Computed values

DFT (LDA) run on WTa (I4_1/amd) (remark: doubtful: it includes the strain energy of another functional's geometry) finished: ΔE relative to the Cmmm configuration = 0.886 meV atom⁻¹